First-principles data

gas-phase reaction TiCl(NH2)3 → TiCl(NH2)2 + NH2; a collision-limit estimate on r2SCAN-D4//PBE0-D3(BJ) (remark: not checked against measurements); log10 of the upper limit to the high-pressure-limit rate constant (s⁻¹) at 200 °C: -20.3; log10 of the upper limit to the high-pressure-limit rate constant (s⁻¹) at 300 °C: -13.5; log10 of the upper limit to the high-pressure-limit rate constant (s⁻¹) at 400 °C: -8.8
InGaZnO4 in a low-density amorphous state at 5.53 g/cm³, 12 non-hydroxyl O atoms (those within 4 Å of the defect) at interstitial H (charge -1; as a hydroxyl; nearest metals Ga at 2.3 Å, Zn at 2.6 Å, In at 2.8 Å, In at 2.8 Å and Zn at 2.9 Å); r2SCAN (remark: not checked against measurements; a learned potential made the glass; it may ionize in a larger cell; metals trap two of the electrons, and in HSE06 such forms are almost never as stable as charge +1; includes a lasting rearrangement of the glass; without the cell's charged background, about 0.2 eV higher per unit of positive charge); mean initial-state ΔEB(O 1s) relative to the same atoms with no defect: -0.06 eV
Li-Ta co-doped wurtzite AlN with 16.7% Li and 16.7% Ta on the cation sites, stress-free, one quasi-random Al32Li8Ta8N48 cell, single domain; HSE06 (remark: not checked against measurements); elastic constant C11: 285 GPa; elastic constant C12: 136 GPa; elastic constant C13: 111 GPa; elastic constant C33: 163 GPa; elastic constant C44: 105 GPa
nitrogen incorporated in place of oxygen in the amorphous Ga2O3 network, mean over sites, Fermi level at the conduction band minimum, against ½N2 and ½O2; DD-PBE0 (remark: a learned potential made the glass; not checked against measurements, and a related check on crystals missed); E^f (q = +1): 6.92 eV; E^f (q = -1): 2.67 eV
AlH(CH3)F on Al-terminated γ-TiAl(110); r2SCAN+rVV10//rev-vdW-DF2 (remark: the same calculation in rev-vdW-DF2 missed its lab check; the slab's lower magnetic state isn't used); energy of adsorption (negative = exothermic): -2.13 eV; formation energy relative to Al(s), CH4(g), HF(g) and H2(g): -2.30 eV
single Fe atom on suspended single-layer 1H-MoTe2 with one V_Te in the top face, where it lands from above, in a periodic sheet of 62 atoms; r2SCAN+rVV10; energy of the highest occupied state referenced to the atom-side vacuum level: -4.64 eV; bottom empty electronic level, measured from the vacuum level on the side where the atom sits: -4.18 eV
stepped H-terminated 4H-SiC(000-1) surface with bilayer-high steps, reaction Al(CH3)3(g) + H* → Al(CH3)2* + CH4(g) (exchange with a surface group; the two bonds swap partners) at a surface Si atom at a step's edge, 2.62 nm² cell; transition-state theory on HSE06-D3(BJ)//r2SCAN+rVV10 (remark: not checked against measurements); log₁₀ of the rate of crossing the barrier from the gas, per free site, in s⁻¹, at p = 1 Torr and T = 1100 °C: -3.5; log₁₀ of the rate of crossing the barrier from the gas, per free site, in s⁻¹, at p = 1 Torr and T = 1350 °C: -2.8; log₁₀ of the rate of crossing the barrier from the gas, per free site, in s⁻¹, at p = 1 Torr and T = 1600 °C: -2.3; log10 k (s⁻¹) for barrier crossing from the adsorbed state, 1100 °C: 5.5; log10 k (s⁻¹) for barrier crossing from the adsorbed state, 1350 °C: 6.5; log10 k (s⁻¹) for barrier crossing from the adsorbed state, 1600 °C: 7.3
a shorted capacitor of tetragonal (P4mm) PbTiO3 (001) between Pt(001) electrodes, 21 cation planes thick, ending in PbO, fcc Pt strained to fit the film, abrupt single-domain model, at the interface that the polarization points away from; r2SCAN+rVV10 (remark: not checked against measurements); vertical distance between the outermost film cations and the electrode's surface plane: 2.61 angstrom; corrugation of the electrode plane nearest the film: 0.30 angstrom; QTAIM charge per unit area on the closer half of the electrode: 0.87 e/nm²; ⟨q_Bader⟩ of the film's outermost O atoms: -1.06 e; z(outermost O) − z(outermost cations) in the film (z pointing outward): 0.47 angstrom
AlMe2Cl adsorbed on θ-TaN(0001), with a full layer of NH in the places of the next N, coverage 1.12 per nm², intact; RPA@PBEsol//r2SCAN+rVV10 (remark: not checked against measurements; an idealized termination; counts from the monomer, though the vapour can be largely dimers); adsorption energy, defined as E(adsorbate/surface) − E(surface) − E(free adsorbate): -0.97 eV
amorphous 5:1:6 indium-gallium-zinc oxide, Zn atom (bonded to 5 O at 1.93 to 2.29 Å), defect-free, quenched sample 2; r2SCAN with semicore states (remark: such values missed their lab check; a learned potential made the glass); QCC C_Q for Zn-67: 18.7 MHz
C6H6 adsorbed on CO-precovered Rh(111) with 7.9 CO per nm², 1.01 nm² cell; optB88-vdW//rev-vdW-DF2 (remark: the same calculation in rev-vdW-DF2 missed its lab check on clean surfaces; an adsorbed state may be short-lived); adsorption energy relative to that on the clean surface (positive = destabilized): 0.58 eV
cobalt disilicide (CoSi2) (Fm-3m, cubic), Co–Si vacancy pair; r2SCAN (remark: this method missed its lab check on diffusion in compounds); effective energy of formation of the defect at 300 °C, stoichiometric crystal: 3.04 eV